Simulation summary

Crystal	System	Theory	Remark	Result
the reaction SiH(CH3)3* → SiH(CH3)2* + CH3* on Ir(111) precovered with 11.6 F per nm²	1.03 nm² cell	RPBE//rev-vdW-DF2	any barrier to entering the layer is left out; only an estimate, as no saddle converged	energy of the transition state relative to the gas-phase reactant 0.43 eV
CH3CH(CH3)OH* → CH3C(CH3)OH* + H* on Cp-precovered Ru(0001) (1.9 Cp/nm²)	periodic surface cell of 1.59 square nanometres	rev-vdW-DF2	this method missed its lab check on clean surfaces' barriers; any barrier to entering the layer is left out	energy of the transition state relative to the gas-phase reactant 0.25 eV
the reaction Si3H8* → SiH3SiH2* + SiH3* on Si-terminated CoSi2(111) precovered with 3.4 (EtCp) per nm²	1.49 nm² cell	RPBE//rev-vdW-DF2	the layer has a lower arrangement that the search missed; only an estimate, as no saddle converged	energy of the transition state relative to the gas-phase reactant 3.68 eV
HCOOH* → HCOO* + H* on Mo(110) already carrying 1.7 × 10¹⁴ (CH3)3CN/cm²	periodic surface cell of 1.75 square nanometres	r2SCAN+rVV10//rev-vdW-DF2	the same calculation in rev-vdW-DF2 missed its lab check on clean surfaces' barriers; any barrier to entering the layer is left out; further bonds break past the saddle	energy of the transition state relative to the gas-phase reactant -1.54 eV
the reaction AlI3* → AlI2* + I* on Al/Ni-terminated NiAl(110) precovered with 2.4 acac per nm²	1.64 nm² cell, acac: acetylacetonate	r2SCAN+rVV10//rev-vdW-DF2	the same calculation in rev-vdW-DF2 missed its lab check on clean surfaces' barriers; the saddle has no imaginary mode on a rigid slab; DFT didn't follow the whole path	energy of the transition state relative to the gas-phase reactant -1.70 eV
H loss from Ti(CH3)Cl3* to give Ti(CH2)Cl3* and H* on the Al-terminated (110) facet of Al3Ti already carrying 17.1 Al adatoms per nm²	periodic surface cell of 1.4 square nanometres	rev-vdW-DF2	this method missed its lab check on clean surfaces' barriers; DFT didn't follow the whole path	energy of the transition state relative to the gas-phase reactant -0.17 eV
reaction Ru(tmm)(CO)3* → Ru(CH2C(CH)CH2)(CO)3* + H* on Al-terminated RuAl(100) precovered with 16.1 H per nm²	1.61 nm² cell, tmm: trimethylenemethane	RPBE//rev-vdW-DF2	any barrier to entering the layer is left out	energy of the transition state relative to the gas-phase reactant 0.90 eV
reaction SiH3N(CH3)2* → N(CH3)2* + SiH3* on Si-terminated tetragonal MoSi2(112) precovered with 1.8 C6H6 per nm²	periodic surface cell of 1.65 square nanometres	RPBE//rev-vdW-DF2	the barrier may be too high, as the path starts above the reactants' lowest state; the surface itself rearranges; any barrier to entering the layer is left out	energy of the transition state relative to the gas-phase reactant 1.78 eV
SiH3Cl* → SiH2Cl* + H* step on Si-terminated NiSi2(111) at a CO precoverage of 7.8 nm⁻²	periodic surface cell of 1.15 square nanometres	optB88-vdW//rev-vdW-DF2	the same calculation in rev-vdW-DF2 missed its lab check on clean surfaces' barriers; the layer has a lower arrangement that the search missed; the surface itself rearranges; counts from the reactant's rearranged layer; the layer is metastable	energy of the transition state relative to the gas-phase reactant 0.61 eV; energy of the transition state less that on the clean surface, both relative to the gas 0.40 eV
reaction Rh(C2H4)2(Cp)* → Rh(C2H4)2* + (Cp)* on Rh(111) precovered with 1.3 (Cp) per nm²	periodic surface cell of 1.57 square nanometres	RPBE//rev-vdW-DF2	the path may rise further; any barrier to entering the layer is left out; only an estimate, as no saddle converged	energy of the transition state relative to the gas-phase reactant 1.13 eV
reaction Ti(N(CH3)2)3(Cp)* → Ti(cyclo[CCHCHCHCH])(N(CH3)2)3* + H* on Si-terminated C54-TiSi2(111) precovered with 8.8 Cl per nm²	periodic surface cell of 1.82 square nanometres	RPBE//rev-vdW-DF2	the surface itself rearranges; counts from the reactant's rearranged layer; the top may be too high, as its layer is in a higher form than the reactant's; may include a further rebuilding of the surface	energy of the transition state relative to the gas-phase reactant 3.84 eV
reaction Al(CH3)3* → Al(CH3)2* + CH3* on Al-terminated γ-TiAl(110) precovered with 6.6 I per nm²	periodic surface cell of 1.37 square nanometres	r2SCAN+rVV10//rev-vdW-DF2	the same calculation in rev-vdW-DF2 missed its lab check on clean surfaces' barriers; the saddle has no imaginary mode on a rigid slab; the surface itself rearranges; the layer rearranges into a higher form than its reference, and a lower one may exist; may include a further rebuilding of the surface; getting through the layer probably has a higher barrier; the slab's lower magnetic state isn't used	energy of the transition state relative to the gas-phase reactant 0.91 eV